crystal  theory  remark  result
WSi<sub>2</sub>N<sub>4</sub>/phosphorene heterobilayer  HSE06 with r2SCAN's spin-orbit shift  -  calculated band gap E<sub>g</sub> of the bottom layer 1.554 eV; calculated band gap E<sub>g</sub> of the top layer 2.730 eV
TaSi<sub>2</sub>(10-11) on top of InPO<sub>4</sub>(011)  r2SCAN+rVV10  this method failed a lab check: work of separation  work of separation 1.59 J/m2
CuZn(110) on a scheelite-type SrMoO<sub>4</sub>(001) substrate  r2SCAN+rVV10  -  interfacial separation 2.20 angstrom
film of Ra(110) on Bi<sub>4</sub>Ge<sub>3</sub>O<sub>12</sub>(110)  r2SCAN+rVV10 with HSE06 band edges  this method failed a lab check: a barrier's change between two metals on one substrate  Φ<sub>Bp</sub> 3.69 eV